DFT results

With DD-PBE0 on HSE06 geometries, we obtain for a vacancy of Ga next to interstitial H in zinc-blende GaAs (space group F-43m) (charge -1, spin 1/2, about Cs symmetry, nucleus: As with 4 Ga at 2.45 to 2.47 Å, 4.15 Å from the atom with the most spin, mean of 2 alike) (remark: probably depends on the cell's size; rough, as it's sensitive to the k-mesh) a ⁷⁵As NQCC of 9.31 MHz.